{"compound": "ScRh2Pt", "space_group": "No. 123", "method": "SevenNet-0 (machine-learned potential)", "elastic constant C44 [GPa]": 47.45, "Poisson's ratio (Voigt–Reuss–Hill average)": 0.379}
{"compound": "CrPS3Te", "space_group": "No. 12", "system": "2D sheet, N = 2 layers", "method": "HISS", "electron band mass [m₀]": 0.37}
{"compound": "TbAl3B4O12", "space_group": "No. 155", "method": "mBEEF", "maximum local spin moment [μB]": 5.818}
{"compound": "Zr3W3Al2C4", "space_group": "No. 164", "system": "neutral C-on-Al antisite defect, supercell size: 48 atoms", "method": "r2SCAN", "DOS within ~0.4 eV of EF [states/eV per atom]": 0.375}
{"compound": "V3S4", "space_group": "C2/m", "method": "HSE06", "remark": "not the ground state", "DOS within ~0.2 eV of EF [states/eV per atom]": 0.110, "spin polarization around the Fermi energy [%]": 15.48, "maximum local spin moment [μB]": 2.073}
{"compound": "Ni2Sn2Sb", "space_group": "No. 2", "system": "As substitutional on Sb, 1 in every 6 substituted", "method": "PBEsol", "cell length a [Å]": 3.951, "lattice parameter b [Å]": 5.152, "lattice constant c [Å]": 9.027, "average distance from the dopant site to its 5 nearest neighbors [Å]": 2.478, "per-atom volume change ΔV/V0 [%]": -1.122}
{"compound": "LaY3Ru4Pb4Si4", "space_group": "Cm", "method": "HSE06", "E_form [eV/atom]": -0.8}
{"compound": "SrSnTeO6", "space_group": "P312", "method": "MACE-MPA-0+D3(BJ) (machine-learned potential)", "volume per atom [Å3/atom]": 15}
{"compound": "CrAg3Se4", "space_group": "No. 215", "system": "Cd substitutional on Ag, with 8.33% cadmium", "method": "HISS", "total spin magnetic moment of the cell [μB]": 5.014, "maximum local spin moment [μB]": 2.861}
{"compound": "BaCo2Ga9", "space_group": "P6/mmm", "system": "neutral Xe interstitial, 24-atom cell, from the pure elements", "method": "PBEsol", "E_f [eV]": 7.6}
{"compound": "Al3BAsP3", "space_group": "No. 8", "method": "r2SCAN", "remark": "doubtful", "electron band mass [m₀]": 0.37}
{"compound": "MoSn2", "space_group": "No. 140", "method": "HSE06", "DOS within ~0.4 eV of EF [states/eV per atom]": 0.284}
{"compound": "Ga2AlNP2", "space_group": "No. 119", "method": "PBEsol", "volume per atom [Å3/atom]": 17}
{"compound": "NaCaYF6", "space_group": "No. 143", "system": "neutral vacancy on the F sublattice (next to 2 Ca, 8 F, 1 Na and 1 Y), supercell size: 27 atoms", "method": "PBEsol", "total spin magnetic moment of the cell [μB]": 1, "maximum local spin moment [μB]": 0.075}
{"compound": "Pd4Ag2Cu3", "space_group": "C2/m", "system": "neutral Ag vacancy, 36-atom cell, from the pure elements", "method": "r2SCAN", "E_f [eV]": 1.4}
{"compound": "Sc6ZnTe2", "space_group": "No. 189", "method": "r²SCAN+SOC", "remark": "doubtful: it includes the strain energy of another functional's geometry", "E_form [eV/atom]": -0.7}
{"compound": "Rh2AgSn2", "space_group": "P4/mbm", "system": "(101) surface, 11.4 Å film", "method": "BEEF-vdW", "remark": "doubtful: it includes the strain energy of another functional's geometry", "E_surf [J/m^2]": 1.1}
{"compound": "FeCoGa", "space_group": "I4mm", "system": "neutral Fe-on-Co antisite, 27-atom cell", "method": "PBEsol", "average nearest-neighbor outward relaxation at the defect site [Å]": 0.002, "displacement d_max of the most displaced host atom [Å]": 0.052}
{"compound": "In3AsSb2", "space_group": "No. 8", "system": "neutral As-on-Sb antisite defect (next to 5 In and 1 Sb), supercell size: 24 atoms", "method": "PBEsol", "average nearest-neighbor outward relaxation at the defect site [Å]": -0.064, "displacement d_max of the most displaced host atom [Å]": 0.243}
{"compound": "(001) PdAu2Al6 surface", "space_group": "No. 71", "system": "12.6-Å-thick slab", "method": "HSEsol+SOC", "remark": "doubtful: it includes the strain energy of another functional's geometry", "E_surf [J/m^2]": 1.4}
{"compound": "LaCo3Ga2", "space_group": "P6/mmm", "system": "In substituting for Ga, 1 in 12", "method": "SevenNet-l3i5 (machine-learned potential)", "substitutional energy [eV]": 1.0}
{"compound": "Au3InBiSb", "space_group": "No. 38", "method": "PBEsol", "calculated band gap [eV]": 0.0}
{"compound": "GdPd2Ga2Si", "space_group": "Cmmm", "method": "HSE06", "E_form [eV/atom]": -0.8}
{"compound": "(101) PdZrAs2 surface", "space_group": "No. 129", "system": "14.2-Å-thick slab", "method": "r2SCAN", "mean distance to the closest neighbouring atom [Å]": 2.609, "slab thickness between the outermost nuclei [Å]": 13.85, "minimum distance between any two atoms [Å]": 2.469}